HSE06 gives Li$_{2}$BrClF$_{8}$ (P-4) (remark: doubtful: it includes the strain energy of another functional's geometry) an energy of mixing from LiBrF4 and LiClF4 in the I-4 structure of 1.485 meV/atom.